Simulation summary

rev-vdW-DF2 predicts that the reaction CH3CH2I* → CH2CH2I* + H* on Rh(111) precovered with 6.0 Cl per nm² (1.01 nm² cell) has a C-H distance in the transition state (breaking bond) of 1.59 Å, a magnitude of the transition state's imaginary frequency (rigid slab) of 773 cm-1, a net Bader charge on the adsorbate in the transition state of 0.26 e and a zero-point correction to the forward barrier of -0.16 eV.